First-principles data

With transition-state theory on r2SCAN+rVV10, we obtain for a single W atom adsorbed on Ru(0001) at a biaxial strain of −1.5% (remark: not checked against measurements) a rate per path of hopping in the easiest direction (25 °C) of 24 s⁻¹, a rate per path of hopping in the easiest direction (100 °C) of 3900 s⁻¹, a rate per path of hopping in the easiest direction (250 °C) of 1.3e+06 s⁻¹ and a rate per path of hopping in the easiest direction (400 °C) of 3.2e+07 s⁻¹. Calculations on an O atom (bonded to 1 In, 1 Ga and 1 Zn at 1.86 to 2.17 Å) in amorphous InGaZnO4 of low density (5.24 g/cm³) (defect-free, quenched sample 4) with DFT-r2SCAN (remark: such values missed their lab check; a learned potential made the glass) yield a quadrupole coupling C_Q of ¹⁷O of 6.12 MHz and a field-gradient asymmetry η of 0.61. With r2SCAN-D4//ωB97X-D3(BJ), we obtain for dissociative electron capture by gaseous MoFCl$_{2}$ to give MoCl$_{2}$⁻ and atomic fluorine (remark: not checked against measurements) a thermochemical threshold energy at 0 K of 2.96 eV. With HSE06 on r2SCAN geometries, we obtain for a Ga atom (bonded to 4 O; 3.71 Å from the defect) at interstitial H (charge -1; as H on metal; nearest metals Ga at 1.8 Å, In at 2.0 Å, Ga at 2.8 Å, Ga at 3.0 Å and Ga at 3.2 Å) in amorphous InGaZnO_x (In/Ga/Zn molar ratio 2/3/1) (remark: such values missed their lab check; a learned potential made the glass; usually not the lowest form at this charge) a quadrupole coupling C_Q of ⁷¹Ga of 13.9 MHz. With scalar-relativistic r2SCAN, we obtain for an isolated neutral N–Ar atom pair (lowest-energy spin-unrestricted solution found) an expectation value of S² (2.4 Å apart) of 3.76, an expectation value of S² (2.6 Å apart) of 3.75, an expectation value of S² (2.8 Å apart) of 3.75 and an expectation value of S² (3 Å apart) of 3.75. Calculations on an N dangling bond (backed by two Si) near the interface of Si$_{3}$N$_{4}$ on Si(111) (within non-crystalline Si$_{3}$N$_{4}$, 3.1 Å from interface no. 2) with DFT-HSE06 (remark: one site in one model; this method missed its lab check) yield an isotropic N-14 hyperfine coupling of the atom with the most spin (charge state 0) of 24.0 MHz. Calculations on gaseous SiH2(thf) (name: dihydrido(tetrahydrofuran)silicon) with ωB97X-D3(BJ) yield a zero-point energy of 3.685 eV. Calculations on an O atom (neighbours In at 2.08 Å (which has 5 O), In at 2.18 Å (6 O), In at 2.20 Å (5 O)) in a-In$_{2}$O$_{3}$ (quenched sample no. 1, free of defects) with HSE06 ΔSCF on r2SCAN geometries (remark: not checked against measurements; a learned potential made the glass) yield a core-level O 1s binding-energy shift (relative to its element's mean in the defect-free film) of -0.05 eV. Calculations on bis(cyclopentadienyl)dimethylhafnium adsorbed on amorphous MoO$_{3}$ surface bearing 4.1 OH groups per square nanometer, a model of the native oxide on Mo metal (cell footprint 1.46 nm²) with transition-state theory on optB88-vdW//r2SCAN+rVV10 (remark: not checked against measurements; one patch of a glass that a learned potential made) yield a Arrhenius activation energy of molecular desorption (250 °C) of 0.90 eV, a log10 of the rate constant of molecular desorption in s⁻¹ (150 °C) of 7.4, a log10 of the rate constant of molecular desorption in s⁻¹ (250 °C) of 9.4, a log10 of the rate constant of molecular desorption in s⁻¹ (350 °C) of 10.8 and a log10 of the rate constant of molecular desorption in s⁻¹ (450 °C) of 11.8. With r2SCAN+rVV10, we obtain for a slab model of the antipolar orthorhombic Pbca ZrO$_{2}$ (001) surface (free-standing, 6 cation layers) (indexed using lattice parameters 10.1, 5.3 and 5.1 Å, applied biaxial strain of -3%, nothing adsorbed) (remark: this method missed its lab check) a change from the bulk in the spacing between cation layers 1 and 2 (counted from the surface, mean of both faces) of -1.1 %, a change from the bulk in the spacing between cation layers 2 and 3 (counted from the surface, mean of both faces) of 0.0 % and a change from the bulk in the spacing between cation layers 3 and 4 (counted from the surface, mean of both faces) of -0.1 %. Calculations on an In atom (bonded to 5 O at 2.03 to 2.47 Å) in amorphous InGaZnO_x (In/Ga/Zn molar ratio 1/3/6) (quenched sample no. 1, free of defects) with r2SCAN with semicore states (remark: such values missed their lab check, which had only other elements; a learned potential made the glass) yield a quadrupole coupling C_Q of ¹¹⁵In of 294 MHz. With PBE0-D3(BJ), we obtain for the gas-phase reaction Sc(OiPr)3 + NH3 → Sc(NH2)(OiPr)2 + iPrOH a magnitude of the transition state's imaginary frequency of 651 cm-1, a N-H distance in the transition state (breaking bond) of 1.457 Å, a Sc-O distance in the transition state (breaking bond) of 2.131 Å, a O-H distance in the transition state (forming bond) of 1.117 Å and a Sc-N distance in the transition state (forming bond) of 2.147 Å. Calculations on monoclinic (P21/c) Hf0.5Zr0.5O2 with Al on 3.12% of the cation sites, Ga on 3.12% of the cation sites and compensating vacancies on 1.56% of the O sites (stress-free, one quasi-random Hf15Zr15AlGaO63 cell) with DFT-PBEsol (remark: not checked against measurements) yield an energy relative to the polar Pca21 phase of -54.2 meV per formula unit. With DFT-r2SCAN, we obtain for tetragonal (P42/nmc) Hf0.5Zr0.5O2 with Mg on 3.12% of the cation sites and compensating vacancies on 1.56% of the O sites (clamped to the polar phase's (001) plane at -3% biaxial strain, in its own lowest orientation, one quasi-random Zr16Hf15MgO63 cell) (remark: not checked against measurements) a mean optical permittivity of 4.84. With HSE06 on r2SCAN geometries, we obtain for an In atom (neighbours O at 2.02, 2.07, 2.09, 2.13 and 2.21 Å; nearest metal In at 3.08 Å; 5.3 Å from the defect) at an O vacancy (charge +1; the missing O was bonded to 2 In and 2 Ga; nearest metals Ga at 1.8 Å, Ga at 1.9 Å, In at 2.6 Å, In at 2.9 Å and Ga at 3.4 Å) in amorphous In-Ga-O with In:Ga = 2:1 (remark: a learned potential made the glass; this form is never the stable one in HSE06) a net s spin on the atom (in its PAW sphere) of 0.002 electrons, a net p spin on the atom (in its PAW sphere) of 0.003 electrons and a net d spin on the atom (in its PAW sphere) of 0.001 electrons. Calculations on TS2 (aqueous Ga–P cleavage by OH⁻, Ga(OH)$_{2}$(H$_{2}$O)-PH$_{2}$ cluster model of GaP) (6 further explicit waters, etchant at 1 mol/L, hydrolysis; at this point: H transfer) with ωB97M-V/SMD//B3LYP-D4 yield an intrinsic atomic orbital charge on the central Ga of 1.35 e and an intrinsic atomic orbital charge on the leaving P of -0.51 e.